| formula | system | method | remark | enthalpy relative to the separated reactants at 298 K [kJ/mol] |
|---|---|---|---|---|
| reactant complex of the gas-phase oxidative addition Rh(hfac)(CO) + SiH2Cl2 → RhH(SiHCl2)(hfac)(CO) | singlet; hfac: hexafluoroacetylacetonate | PBE0-D3(BJ)//ωB97X-D3(BJ) | not checked against measurements | -113.3 |